- β-Ga2O3 [C2/m], interstitial As, charge +5, no free-carrier scattering, 1e20 defects/cm³: r²SCAN + T-matrix and Boltzmann transport (remark: this method missed its lab check on dopants that give free carriers; the defect's scattering is probably a little low) defect contribution to the mean phonon scattering rate at 1.5 THz 19 ns⁻¹, defect contribution to the mean phonon scattering rate at 2 THz 130 ns⁻¹, defect contribution to the mean phonon scattering rate at 3 THz 250 ns⁻¹, defect contribution to the mean phonon scattering rate at 4 THz 250 ns⁻¹, defect contribution to the mean phonon scattering rate at 6 THz 290 ns⁻¹
- cubic BAs, Cl at an interstitial site (Cl_{i}), charge +1, no free-carrier scattering, 1e20 defects/cm³: HSE06 (partly with r²SCAN force constants) + T-matrix and Boltzmann transport (remark: the same calculation in r2SCAN missed its lab check on dopants that give free carriers; from a small supercell, whose images affect the defect strongly; rough, as an atom is too loosely held to be harmonic) defect contribution to the mean phonon scattering rate at 1.5 THz 1.1 ns⁻¹, defect contribution to the mean phonon scattering rate at 2 THz 110 ns⁻¹, defect contribution to the mean phonon scattering rate at 3 THz 6.0 ns⁻¹, defect contribution to the mean phonon scattering rate at 4 THz 53 ns⁻¹, defect contribution to the mean phonon scattering rate at 6 THz 64 ns⁻¹, defect contribution to the mean phonon scattering rate at 8 THz 65 ns⁻¹
- wurtzite GaN, P at an interstitial site (P_{i}), neutral, 1 unpaired electron, 1e20 defects/cm³: PBEsol (partly with r²SCAN force constants) + T-matrix and Boltzmann transport (remark: the same calculation in r2SCAN missed its lab check; leaves out scattering by the defect's spin or reorientation; from a small supercell, whose images affect the defect strongly) defect contribution to the mean phonon scattering rate at 1 THz 0.24 ns⁻¹, defect contribution to the mean phonon scattering rate at 1.5 THz 1.5 ns⁻¹, defect contribution to the mean phonon scattering rate at 2 THz 6.8 ns⁻¹, defect contribution to the mean phonon scattering rate at 3 THz 130 ns⁻¹, defect contribution to the mean phonon scattering rate at 4 THz 110 ns⁻¹, defect contribution to the mean phonon scattering rate at 6 THz 85 ns⁻¹
- zinc blende ZnSe [F-43m, no. 216], F on the Se site (FSe), charge +1, F relaxed off the site, no free-carrier scattering, 1e20 defects/cm³: r²SCAN + T-matrix and Boltzmann transport (remark: this method missed its lab check on dopants that give free carriers; the defect's scattering is probably a little low; rough, as a distortion around the defect is nearly unstable) defect contribution to the mean phonon scattering rate at 0.5 THz 0.66 ns⁻¹, defect contribution to the mean phonon scattering rate at 1 THz 33 ns⁻¹, defect contribution to the mean phonon scattering rate at 1.5 THz 81 ns⁻¹, defect contribution to the mean phonon scattering rate at 2 THz 62 ns⁻¹, defect contribution to the mean phonon scattering rate at 3 THz 59 ns⁻¹
- Ga1 In1 O4 Zn1 [R3m, no. 160], Sn on the Zn site (SnZn), ordered model, charge +2, no free-carrier scattering, 1e20 defects/cm³: HSE06 (partly with r²SCAN force constants) + T-matrix and Boltzmann transport (remark: the same calculation in r2SCAN missed its lab check on dopants that give free carriers; the defect's scattering is probably a little low; the real, disordered material conducts heat much less well) defect contribution to the mean phonon scattering rate at 0.5 THz 0.011 ns⁻¹, defect contribution to the mean phonon scattering rate at 1 THz 0.22 ns⁻¹
- beta-Si3N4, Pb on the Si site (PbSi), neutral, 1e20 defects/cm³: r²SCAN + T-matrix and Boltzmann transport (remark: this method missed its lab check; this method makes the pure crystal's conductivity far too high) defect contribution to the mean phonon scattering rate at 2 THz 38 ns⁻¹, defect contribution to the mean phonon scattering rate at 3 THz 650 ns⁻¹, defect contribution to the mean phonon scattering rate at 4 THz 230 ns⁻¹, defect contribution to the mean phonon scattering rate at 6 THz 120 ns⁻¹, defect contribution to the mean phonon scattering rate at 8 THz 170 ns⁻¹, defect contribution to the mean phonon scattering rate at 12 THz 140 ns⁻¹
- zinc-blende InAs [F-43m], La on In's site, neutral, 1e20 defects/cm³: r²SCAN + T-matrix and Boltzmann transport (remark: this method missed its lab check; the host's gap nearly or wholly closes in this functional) defect contribution to the mean phonon scattering rate at 0.5 THz 1.0 ns⁻¹, defect contribution to the mean phonon scattering rate at 1 THz 220 ns⁻¹, defect contribution to the mean phonon scattering rate at 1.5 THz 71 ns⁻¹, defect contribution to the mean phonon scattering rate at 2 THz 40 ns⁻¹
- c-In2O3, Pb on the In site (PbIn), C2-symmetric In site, charge +1, no free-carrier scattering, 1e20 defects/cm³: PBEsol (partly with r²SCAN force constants) + T-matrix and Boltzmann transport (remark: the same calculation in r2SCAN missed its lab check on dopants that give free carriers; the defect's scattering is probably a little low) defect contribution to the mean phonon scattering rate at 0.5 THz 0.014 ns⁻¹, defect contribution to the mean phonon scattering rate at 1 THz 0.24 ns⁻¹, defect contribution to the mean phonon scattering rate at 1.5 THz 1.5 ns⁻¹, defect contribution to the mean phonon scattering rate at 2 THz 7.8 ns⁻¹, defect contribution to the mean phonon scattering rate at 3 THz 36 ns⁻¹, defect contribution to the mean phonon scattering rate at 4 THz 31 ns⁻¹